- Zr_Si near the interface of amorphous SiO2 capped with orthorhombic Hf0.5Zr0.5O2(100), 2.0 Å into the amorphous SiO2 from interface 1, at a site bonded to 4 O: TASK (remark: one site in one model; shallow levels aren't counted) stable charge across the gap of orthorhombic Hf0.5Zr0.5O2 0.00 e